Computed values

Hg₄AsI₅ (space group #64) by r2SCAN+rVV10 -> mean electron mass 0.21 m_e
HfSn₂ (space group #180) by r²SCAN -> nearest neighbours (Hf–Sn) 3.00 Å
Sc₆AgGa₂ (space group #136) by r²SCAN -> electrons per atom (filled shells, Sc 3d) 1.8, band centre from the Fermi level (filled shells, Sc 3d) -1.21 eV, electrons per atom (filled shells, Ag 4d) 9.7, band centre from the Fermi level (filled shells, Ag 4d) -5.69 eV, electrons per atom (filled shells, Ga 4s) 1.3, band centre from the Fermi level (filled shells, Ga 4s) -6.41 eV
Y₂Ir₅GeB₂ (space group #127) by r²SCAN -> mean interband ε2 from 800 to 2500 nm 26
Ba₂Mg₅In₃ (space group #115) by r²SCAN -> field gradient Vzz (Ba) -3.49 ×10²¹ V/m², field gradient's asymmetry (Ba) 0.87, quadrupole coupling size (Ba) 19.9 MHz, highest NQR line (Ba) 11.2 MHz
La₂Pt₈Ge (space group #38) by r²SCAN -> electrons per atom (filled shells, Ge 4s) 1.4, band centre from the Fermi level (filled shells, Ge 4s) -9.82 eV, electrons per atom (filled shells, Ge 4p) 2.8, band centre from the Fermi level (filled shells, Ge 4p) -4.28 eV
C₁₀H₁₂CuN₂O₈S₂ (space group #14) by r2SCAN+rVV10 -> energy of formation -0.50 eV/atom
HfCrZn₄ (space group #216) by r2SCAN + spin-orbit coupling -> spin magnetisation 0.26 T
RaSrHfZrO6 (space group P21/m) by r²SCAN -> energy of formation -3.56 eV/atom
TaV2Rh (space group Ama2) by r²SCAN -> volume 14.6 Å³/atom
BaPdCuAl (space group #160) by r²SCAN -> mean Bader charge (Ba) 1.22 e, mean Bader charge (Pd) -1.70 e, mean Bader charge (Cu) -0.74 e, mean Bader charge (Al) 1.22 e
CH₃NdO₇S (space group #76) by r2SCAN+rVV10 -> elastic constant (C16) 4.0 GPa
LaYZnIn (space group #216) by r²SCAN -> states at the Fermi level 0.80 per eV per atom
LaNiSb₂ (space group #129) by r²SCAN -> electrons per atom (filled shells, Sb 5s) 1.6, band centre from the Fermi level (filled shells, Sb 5s) -9.49 eV, electrons per atom (filled shells, Sb 5p) 3.5, band centre from the Fermi level (filled shells, Sb 5p) -2.93 eV
SnSbS₂Br (space group #11) by r2SCAN+rVV10 shifted to the HSE06 gap -> computed onset above band gap 0.56 eV, onset of direct absorption at 10 per μm 2.95 eV, direct absorption at 589 nm 0.093 per μm, efficiency of an ideal solar cell 0.5 μm thick by direct absorption 12.6 %
C15b AuBe₅ by r²SCAN -> states at the Fermi level 0.15 per eV per atom